Calculated properties

According to HSE, YGaAl2N4 in Pmm2 (remark: without LO-TO splitting) has a top zone-centre optical mode of 731 1/cm.

At the GGA-PBEsol level, Au1 In1 in P6_3/mmc, No. 194 (remark: without LO-TO splitting) shows a top zone-centre optical mode of 157 1/cm.

At the PET-OMAD-S (machine-learned potential) level, ordered InAs0.25Sb0.75 in P-4m2, No. 115 (remark: without LO-TO splitting) shows a top zone-centre optical mode of 194 1/cm.

According to MACE-MPA-0 (machine-learned potential), Cs1 Cu4 P3 in R-3m, No. 166 (remark: without LO-TO splitting) has a top zone-centre optical mode of 303 1/cm.

According to HISS, B2 Ni1 Y1 in Amm2, No. 38 (remark: without LO-TO splitting) has a top zone-centre optical mode of 1060 1/cm.

According to r²SCAN, Co1 Fe1 Mn1 Sn1 in Pmmm, No. 47 (remark: doubtful; without LO-TO splitting) has a top zone-centre optical mode of 266 1/cm.

At the PET-OMat-S (machine-learned potential) level, Cu2 Hg1 Pb1 S4 in I-42m, No. 121 (+2% (001) biaxial strain) (remark: without LO-TO splitting) shows a top zone-centre optical mode of 272 1/cm.

According to HSE, ordered Sn0.125Si0.375Ge0.5 in P3m1, No. 156 (remark: without LO-TO splitting) has a top zone-centre optical mode of 466 1/cm.